Simulation summary

a-SiN:H (37 at.% Si, 34 at.% N and 29 at.% H, ρ = 2.327 g/cm³) by r2SCAN+rVV10 (remark: a learned potential made the glass) -> Young's modulus 107 GPa, bond length (mean) 1.783 Å, formation energy -0.619 eV/atom, calculated pressure 1.6 GPa
a-SiC1.667N1.037 (ρ = 2.998 g/cm³) by r2SCAN+rVV10 (remark: a learned potential made the glass) -> Young's modulus 313 GPa, average atomic coordination 3.47, bond length (mean) 1.662 Å, formation energy -0.179 eV/atom, calculated pressure 6.2 GPa
amorphous C50H31Si19 at 1.668 g/cm³ by r2SCAN+rVV10 (remark: a learned potential made the glass) -> Young's modulus 67.2 GPa, bond length (mean) 1.749 Å, formation energy 0.231 eV/atom, calculated pressure -0.91 GPa
amorphous Si58B42 at 1.981 g/cm³ by r2SCAN+rVV10 (remark: a learned potential made the glass) -> Young's modulus 107 GPa, average atomic coordination 4.58, bond length (mean) 2.107 Å, formation energy 0.377 eV/atom, calculated pressure -5.2 GPa
amorphous Sb20Te80 by r2SCAN+rVV10 (remark: a learned potential made the glass) -> Young's modulus 19.8 GPa, average atomic coordination 2.51, formation energy 0.0592 eV/atom
a-C46Si54 (mass density 2.662 g cm⁻³) by r2SCAN+rVV10 (remark: a learned potential made the glass) -> Young's modulus 248 GPa, bond length (mean) 1.964 Å, formation energy 0.188 eV/atom
a-SiC:H (65 at.% Si, 11 at.% C and 24 at.% H, ρ = 2.279 g/cm³) by r2SCAN+rVV10 (remark: a learned potential made the glass) -> Young's modulus 110 GPa, bond length (mean) 2.254 Å, formation energy 0.194 eV/atom, calculated pressure 2.8 GPa
amorphous C92Si8 at 3.323 g/cm³ by r2SCAN+rVV10 (remark: a learned potential made the glass) -> Young's modulus 712 GPa, average atomic coordination 3.94, bond length (mean) 1.599 Å, formation energy 0.598 eV/atom, calculated pressure 12 GPa